DFT results

| crystal | method | Ev(CuScO2) - Ev(Ga2AsP) [eV] | Ec(CuScO2) - Ec(Ga2AsP) [eV] |
|---|---|---|---|
| hexagonal CuScO2(11-20) deposited on tetragonal Ga2AsP(100) [zincblende (110)] | r2SCAN+rVV10 with HSE06 band edges | -1.17 | 0.72 |